Computed values

Formula & System & Method & Remark & Smallest bond length d(O–Zr) [Å] & Longest O–Zr bond length [Å] & O–Si bond length to the adsorbate [Å] \\
\hline
clean (-111) face of ZrO2 in the monoclinic phase & surface O atom (bonded to 2 Zr, and to Si of the adsorbate; level with the adsorbate-free surface's top heavy atom) beside intact adsorbed SiH4, adsorbed at a surface density of 0.75 × 10¹⁴ per cm² & r2SCAN+rVV10 & at best metastable, as a reacted form is lower & 2.08 & 2.21 & 1.73 \\